Computed values

Formula  Symmetry  Case  Theory  Remark  Result  lab value
WYN3  Ama2  -  evGW0@PBEsol  -  calculated band gap 2.54 eV  -
TaNb5Ru2  I4/mmm  -  DFT-r2SCAN  -  density of states within about 0.2 eV of the Fermi level 0.536 states/eV per atom  -
Cu7Ge  Fm-3m  shear strain of +2.25% between the [110] and [001] directions  DFT-r2SCAN  -  density of states within about 0.2 eV of the Fermi level 0.257 states/eV per atom; energy relative to the unstrained cell 1.700 meV/atom; shear stress 2.021 GPa  -
Co2RuV  P4/mmm  -  HSE12s  -  bulk modulus 285 GPa  -
Nb2TiCN2  Cm  -  DFT-PBEsol  -  lowest optical phonon at the zone centre (negative if imaginary) 199.9 cm⁻¹; electron-phonon coupling constant λ 0.552; electrons' mean free path at 300 K 3.351 nm  -
InGaZnO4  R3m  +0.75% uniaxial strain along [1-100]  DD-r2SCANH+SOC  -  calculated band gap 3.99 eV  unstrained InGaZnO4 (R-3m): band gap = 3.5 eV (single crystal)
RuNb5  Cmmm  -  DFT-r2SCAN  without LO-TO splitting  top optical phonon 252 cm-1  -
VNO5  P4/nmm  -  BEEF-vdW  -  energy of formation -0.88 eV/atom  -